First-principles data

PBEsol+SOC predicts that tetragonal Ti4WCu3 [P4/mmm, #123] has a N(E) within ~0.2 eV of EF of 1.000 states/eV per atom, a largest local spin magnetic moment μ_spin of 0.659 μ_B and a maximum on-site orbital magnetic moment (absolute value) of 0.006 μ_B.